DFT results

a mean-field microkinetic model on rev-vdW-DF2 (worse than guessing on published processes) run on ABC-type thermal ALD of Ru on Ru(0001) (A = Ru(acac)3, B = O2, C = CH3OH), doses: 10 Pa for 2 s then 100 Pa for 10 s then 100 Pa for 10 s, with 5 s purges, acac: acetylacetonate (remark: this model missed its lab check; the model has no sink for the precursor's carbon, so any that stays limits growth; self-limited growth) finished: net Ru growth per cycle (200 °C) = 0.62 atoms/nm², net Ru growth per cycle (300 °C) = 1.1 atoms/nm², net Ru growth per cycle (400 °C) = 0.49 atoms/nm²